HISS run on m-hafnium dioxide, titanium atom occupying a hafnium lattice site, total spin moment of 1 μB in the +1 charge state and 0 μB in the 0 charge state (remark: the host itself traps this carrier about as well; this method missed its lab check) finished: (0/1+) CTL above the VBM = 0.84 eV, (0/1+) CTL below the CBM = 5.74 eV
dielectric-dependent range-separated hybrid r²SCAN run on substitutional defect Pt_W in an unsupported 2H-WSe2 sheet one monolayer thick (remark: a charge is only barely stable; such values missed their lab check) finished: (2-/1-) CTL above the VBM = 2.52 eV, (2-/1-) CTL below the CBM = 0.06 eV, vacuum-referenced (-1/-2) charge transition level = -3.25 eV
r²SCAN with HSE06 band edges run on B-tantalum(V) oxide (space group C2/c), copper atom occupying a tantalum lattice site (remark: less sure for a partly filled d or f shell; the host's gap is unsure; this method missed its lab check) finished: (1+/3+) CTL above the VBM = 0.70 eV, (1+/3+) CTL below the CBM = 4.04 eV, (2-/1+) CTL above the VBM = 1.43 eV, (2-/1+) CTL below the CBM = 3.31 eV, (3-/2-) CTL above the VBM = 2.30 eV, (3-/2-) CTL below the CBM = 2.44 eV
HSE06 hybrid DFT run on zinc-blende carborundum, fluorine atom occupying a carbon lattice site, lowest-energy configuration for each charge state (remark: not checked against measurements) finished: (2+/3+) CTL above the VBM = 1.10 eV, ∂(ε(+3/+2) − E_VBM)/∂P = 3 meV/GPa, d[E_C − ε(+3/+2)]/dP = -5 meV/GPa
r²SCAN+rVV10 with spin–orbit coupling run on H adatom on a freestanding SnO monolayer (remark: one charge is never the lowest in HSE06 (negative U); such values missed their lab check) finished: (0/1+) CTL above the VBM = 1.90 eV, (0/1+) CTL below the CBM = 1.50 eV, vacuum-referenced (+1/0) charge transition level = -3.96 eV, (1-/0) CTL above the VBM = 1.63 eV, (1-/0) CTL below the CBM = 1.78 eV, vacuum-referenced (0/-1) charge transition level = -4.23 eV
r²SCAN with HSE06 band edges run on α-AlF3 (space group R-3c), interstitial Cr (remark: a lower state may be missing; less sure for a partly filled d or f shell; a charge may not be stable; the host's gap may be too narrow; the guest may have taken a host atom's site) finished: (2-/1-) CTL above the VBM = 10.51 eV, (2-/1-) CTL below the CBM = 0.00 eV
DD-r²SCAN run on corundum (aluminium oxide), platinum at an interstitial site, lowest-energy configuration for each charge state (remark: not checked against measurements) finished: (1+/2+) CTL above the VBM = 4.82 eV, ∂(ε(+2/+1) − E_VBM)/∂P = 3 meV/GPa, d[E_C − ε(+2/+1)]/dP = 47 meV/GPa
G0W0@r²SCAN + r²SCAN relaxation energies run on monoclinic zirconium oxide, tungsten at an interstitial site (remark: a lower state may be missing; spin-orbit coupling matters here, and is left out; less sure for a partly filled d or f shell; an unsure finite-size correction; the host's gap may be too narrow; not converged with the cell's size; not checked against measurements) finished: (5+/6+) CTL above the VBM = 1.13 eV, (4+/5+) CTL above the VBM = 1.96 eV, (3+/4+) CTL above the VBM = 2.38 eV
r²SCAN with HSE06 band edges run on Si (elemental silicon), ruthenium at an interstitial site (remark: a lower state may be missing; less sure for a partly filled d or f shell; a charge may not be stable) finished: (1-/0) CTL above the VBM = 1.03 eV, (1-/0) CTL below the CBM = 0.11 eV [observed: Si (Fd-3m): defect level below the conduction band 0.14 eV (for Ru, acceptor, interstitial (uncertain)), defect level below the conduction band 0.14 eV (single crystal, for Ru, acceptor, interstitial, DLTS)]
HSE06 hybrid DFT run on beta-gallia (space group C2/m), chromium atom occupying a gallium lattice site, Ga site with 6 O ligands, mean bond length 2.00 Å, net spin moment 1 μB when the charge is +2 and 2 μB when it is +1, metastable geometry at charge +2 (remark: may be a broken-symmetry spin state) finished: (1+/2+) CTL above the VBM = 0.12 eV, (1+/2+) CTL below the CBM = 4.09 eV
HISS run on HfZrO4 (hafnium zirconate) (space group Pc), copper atom occupying a hafnium lattice site, total spin moment of 3 μB in the 0 charge state and 2 μB in the -1 charge state (remark: the same atoms are lower as another defect; the spin is unsure; this method missed its lab check) finished: (1-/0) CTL above the VBM = 1.61 eV, (1-/0) CTL below the CBM = 4.88 eV
G0W0@r²SCAN + r²SCAN relaxation energies run on InAl7N8 (space group Cm), interstitial W, an ordered alloy (remark: a lower state may be missing; spin-orbit coupling matters here, and is left out; less sure for a partly filled d or f shell; a charge may not be stable; an unsure finite-size correction; the host's gap may be too narrow; not converged with the cell's size; not checked against measurements) finished: (5+/6+) CTL above the VBM = 0.16 eV, (4+/5+) CTL above the VBM = 0.28 eV
r2SCAN meta-GGA run on C (carbon) (space group Fd-3m), substitutional osmium impurity, lowest-energy configuration for each charge state (remark: one charge would lose its carrier to a band) finished: (0/1+) CTL above the VBM = -0.04 eV, ∂(ε(+1/0) − E_VBM)/∂P = -1 meV/GPa, d[E_C − ε(+1/0)]/dP = 6 meV/GPa
r²SCAN with HSE06 band edges run on bixbyite scandium(III) oxide, gallium atom occupying a scandium lattice site, at the 8a Wyckoff position with 6 O nearest neighbours, average distance 2.12 Å (remark: a lower state may be missing; the host's gap may be too narrow) finished: (2-/0) CTL above the VBM = 5.29 eV, (2-/0) CTL below the CBM = 0.40 eV
dielectric-dependent range-separated hybrid r²SCAN run on N_Se in free-standing monolayer Janus 2H-MoSSe (remark: such values missed their lab check) finished: (0/1+) CTL above the VBM = 0.25 eV, (0/1+) CTL below the CBM = 2.34 eV, vacuum-referenced (+1/0) charge transition level = -6.08 eV, (1-/0) CTL above the VBM = 1.26 eV, (1-/0) CTL below the CBM = 1.33 eV, vacuum-referenced (0/-1) charge transition level = -5.07 eV
HSE06 hybrid DFT run on N on O's site in amorphous InGaZnO4 of low density (4.75 g/cm³), at an O site originally bonded to Zn at 1.95 Å, Zn at 2.00 Å, Zn at 2.05 Å, In at 2.06 Å (remark: a learned potential made the glass; not checked against measurements, and a related check on crystals missed; one site in one model) finished: (1-/1+) CTL above the VBM = 1.85 eV
DD-RSH-CAM run on molybdenite (molybdenum(IV) sulfide) (space group P6_3/mmc), zirconium atom occupying a molybdenum lattice site (remark: less sure for a partly filled d or f shell) finished: (1-/0) CTL above the VBM = 0.25 eV, (1-/0) CTL below the CBM = 1.22 eV, (2-/1-) CTL above the VBM = 0.74 eV, (2-/1-) CTL below the CBM = 0.73 eV
r²SCAN+rVV10 with HSE06 band edges run on rhombohedral bismuth(III) telluride, carbon at an interstitial site (remark: a lower state may be missing; spin-orbit coupling matters here, and is left out; this method missed its lab check) finished: (2-/2+) CTL above the VBM = 0.37 eV, (2-/2+) CTL below the CBM = 0.48 eV
HISS run on beta-trisilicon tetranitride, sulfur atom occupying a nitrogen lattice site, N site type: 3 × Si at mean 1.73 Å, spin polarization 1 μB at q = 0 and 0 μB at q = -1 (remark: one charge is never the lowest (negative U); this method missed its lab check) finished: (1-/0) CTL above the VBM = 4.36 eV, (1-/0) CTL below the CBM = 2.26 eV
dielectric-dependent range-separated hybrid r²SCAN run on interstitial Te inside the layer in free-standing monolayer 2H-MoTe2 (remark: a charge is only barely stable; such values missed their lab check) finished: (1+/2+) CTL above the VBM = 0.09 eV, (1+/2+) CTL below the CBM = 1.82 eV, vacuum-referenced (+2/+1) charge transition level = -5.31 eV
G0W0@r²SCAN + r²SCAN+rVV10 relaxation energies run on cristobalite-like GeSe2 (space group I-42d), P on Se's site (remark: not converged with the cell's size; not checked against measurements) finished: (0/1+) CTL above the VBM = 0.61 eV, (1-/0) CTL above the VBM = 1.29 eV
rev-vdW-DF2 run on in-layer Si interstitial in free-standing MoSi2N4 monolayer (remark: such values missed their lab check) finished: (1+/2+) CTL above the VBM = -0.58 eV, (1+/2+) CTL below the CBM = 2.35 eV, vacuum-referenced (+2/+1) charge transition level = -6.16 eV
r2SCAN meta-GGA run on zinc-blende SiGe (space group F-43m), Mn on Si's site, an ordered alloy, net spin 3 μB at charge 0 and 4 μB at charge -1 (remark: may be a broken-symmetry spin state; this method missed its lab check) finished: (1-/0) CTL above the VBM = 0.33 eV, (1-/0) CTL below the CBM = 0.44 eV
HSE06 hybrid DFT run on ScAl7N8 (space group Cm), tungsten atom occupying a scandium lattice site, ordered alloy (remark: spin-orbit coupling matters here, and is left out; less sure for a partly filled d or f shell; a charge may not be stable; the host's gap may be too narrow) finished: (1-/0) CTL above the VBM = 4.95 eV, (1-/0) CTL below the CBM = 0.43 eV, (2-/1-) CTL above the VBM = 5.00 eV, (2-/1-) CTL below the CBM = 0.38 eV